Computed values

crystal & method & energy from the start [eV] \\
\hline
Si: silicon with 2 N, 1 Si and 1 H added, in charge state +1, structure b41b3f & r2SCAN & -1.35 \\
HfO2: monoclinic HfO2 with 1 O and 3 H added, in charge state −1, structure 245a16 & PBEsol & -2.49 \\
MoS2: monolayer MoS2 with 1 Mo and 2 S removed, structure 1920d6 & PBEsol & -0.09 \\
Al2O3: the α-Al2O3(0001) surface with 2 Cl and 2 H added, structure f7db9f & r2SCAN & 0.18 \\
SiC: 4H-SiC with 2 Al and 1 C added, and 3 Si removed, in charge state −2, structure 25cf6b & r2SCAN & -0.43 \\